DFT results

crystal & case & theory & result \\
\hline
Sr- and Ta-codoped o-HfO2 (Pca2₁), Sr at 6.25% and Ta at 12.5% of the cation sublattice & cell and ions relaxed to zero stress, single Hf26Ta4Sr2O64 SQS cell & r2SCAN+rVV10 & mean Born dynamical charge of Ta 6.18 e; mean Born dynamical charge of Hf 5.24 e; mean Born dynamical charge of Sr 2.64 e; mean Born dynamical charge of O -2.60 e \\
Ca- and Ta-codoped o-HfO2 (Pca2₁), Ca at 3.12% and Ta at 6.25% of the cation sublattice & cell and ions relaxed to zero stress, single Hf29Ta2CaO64 SQS cell & r2SCAN+rVV10 & mean Born dynamical charge of Ta 6.19 e; mean Born dynamical charge of Hf 5.22 e; mean Born dynamical charge of Ca 2.57 e; mean Born dynamical charge of O -2.60 e \\